First-principles data

Calculations on the (010) surface of Sn2BiSbTe5 (Cm) (9.3 Å film) with rSCAN yield an ionization energy of 4.62 eV.

Calculations on Fe3Co2Pt4 (100) (C2/m) (7.9 Å film) with r²SCAN yield a net magnetization of 1.66 Bohr magnetons per atom.

With rev-vdW-DF2, we obtain for ordered Bi4Te0.5Se1.5S (Pm) an average volume per atom of 30.5 Å3/atom.

Calculations on a neutral Se vacancy (site 1 of 2) in Sc4GeSe3 (I4/mmm) (32-atom cell) with PBEsol yield a DOS within ~0.4 eV of EF of 0.424 states/eV per atom.

Calculations on Y3PSe2 (P-3m1) with PBEsol yield a compression modulus of 87 GPa.

Calculations on a neutral F self-interstitial in Rb2LiCdF6 (Fm-3m) (40-atom cell) with HSE06 (remark: doubtful: the average over energy may be far from the value at the Fermi level itself, and can even change the other way) yield a DOS within ~0.4 eV of EF of 0.330 states/eV per atom.

Calculations on InAlSe3 (Cmc2_1) with rev-vdW-DF2 yield an average volume per atom of 26.0 Å3/atom.

Calculations on the (100) surface of VMo4 (C2/m) (18.9 Å film) with PBEsol yield a WF of 4.22 eV.

Calculations on substitutional Na on the Mg site in MgAuCuO4 (Imma) (1 in 4) with r²SCAN yield a substitutional energy of 3.42 eV.

Calculations on Gd2ZrO5 (Cmcm) with HSE06 yield a theoretical E_gap of 5.34 eV.

With BEEF-vdW, we obtain for ordered Hf0.5Zr1.5TaN3 (Cm) a DOS within ~0.4 eV of EF of 0.347 states/eV per atom.

Calculations on substitutional Zr on the La site in La2Au4ZnGa3 (C222) (1 in 6) with r²SCAN yield an a of 6.254 Å, a cell length b of 6.282 Å, a c-axis lattice parameter of 10.38 Å, an avg. dopant–NN distance (16 neighbors) of 3.349 Å and an atomic volume change ΔΩ/Ω0 of -1.961 %.

Calculations on Ti3CN2 (001) (P4/nmm) (12.7 Å film) with BEEF-vdW yield a WF of 4.19 eV.

With r²SCAN+D3(BJ), we obtain for LiBaGaP2 (C2/m) a formation energy per atom of -0.96 eV per atom.

Calculations on the (100) surface of Co2Pt (Pnma) (7.7 Å film) with MACE-MPA-0 (machine-learned potential) yield an E_surf of 2.33 J m⁻².

Calculations on RbKMgH4 (I4mm) with sX-LDA yield a theoretical E_gap of 3.68 eV.

With r²SCAN, we obtain for Si substituting for Sb in a sheet of Bi4Sb2SeTe8 (1 in 4) a WF of 5.02 eV.

Calculations on Ca3Sc3ZnS8 (R-3m) with MVS yield a DOS within ~0.4 eV of EF of 0.223 states/eV per atom.

With HSE06, we obtain for substitutional P on the Bi site in Ca4BiTe2Br (I4/mmm) (1 in 5) an a of 6.298 Å, a c-axis lattice parameter of 12.88 Å, an avg. dopant–NN distance (6 neighbors) of 2.931 Å and an atomic volume change ΔΩ/Ω0 of -1.528 %.

Calculations on Bi substituting for Te (site 6 of 6) in Cd5Zn2STe6 (P1) (1 in 12) with DD-RSH-CAM yield a theoretical widest DOS gap near the Fermi level EF of 0.839 eV, a theoretical occupied-unoccupied gap of 0.000 eV and a largest atomic spin magnetic moment of 0.228 μ_B.

Calculations on substitutional Hf on the Pt site in Pt2B (P6_3/mmc) (1 in 16) with PBEsol yield a DOS within ~0.4 eV of EF of 0.410 states/eV per atom.

Calculations on Li2SeI6 (R-3) with MACE-MPA-0+D3(BJ) (machine-learned potential) yield a modulus of rigidity (Hill average) of 8.82 GPa, a VRH-averaged elastic modulus E of 22.50 GPa, a stiffness matrix element C11 of 39.86 GPa, a stiffness matrix element C12 of 12.37 GPa, a stiffness matrix element C13 of 8.98 GPa and a stiffness matrix element C33 of 19.58 GPa.

With HSE06, we obtain for substitutional Mo on the Au site in Nb3Au2 (I4/mmm) (1 in 10) a substitutional energy of 1.54 eV.

With mTASK, we obtain for a neutral vacancy on the Se sublattice (next to 1 Sn and 2 Ti) in a sheet of ZrTi2SnSe8 (24-atom cell) (remark: doubtful) an ionization energy of 5.69 eV.

Calculations on substitutional Ca in Au (6.25% Ca) with WC+SOC yield a DOS within ~0.4 eV of EF of 0.306 states/eV per atom.

With HSE06, we obtain for a thin film exposing the (10-10) face of Rh2In2Sn (about 8 Å thick (on the ordered crystal's own axes), with Ga for the outermost In) a WF of 4.55 eV.

With vdW-DF3-opt2, we obtain for substitutional Ag on the Al site in Ta4AlC3 (P6_3/mmc) (16.7% Ag) a DOS within ~0.4 eV of EF of 0.256 states/eV per atom.

With r²SCAN, we obtain for a neutral Ca-on-Au antisite defect in ordered Sr0.25Ca0.75Au (P4/mmm) (32-atom cell, from the pure elements) an E_f of 2.10 eV.

With MACE-MPA-0 (machine-learned potential), we obtain for a neutral vacancy on the Al sublattice (next to 1 As and 3 P) in In2AlP2As (Cm) (36-atom cell, from the pure elements) an E_f of 3.06 eV.

Calculations on Au2AgZn (11-20) (R-3m) (13.1 Å film) with r²SCAN yield an E_surf of 1.02 J m⁻².

With PBEsol, we obtain for Au8AgIn2 (Immm) an average volume per atom of 18.4 Å3/atom.

Calculations on substitutional O on the N site in Al2NP (Pmc2_1) (1 in 16) with HSE06 yield a substitutional energy of -0.93 eV.